First-principles data

CoCuAl in F-43m, (110) surface, 7.8 Å film
functional: PBE
⟨dNN⟩: 2.353 angstrom
slab thickness d between the centres of the outermost atoms: 6.119 angstrom
shortest nearest-neighbor distance: 2.278 angstrom

ordered W₀.₅Mo₀.₅Si₂ in Cmmm
functional: PBEsol
remark: without LO-TO splitting
highest Γ-point phonon frequency: 442 cm-1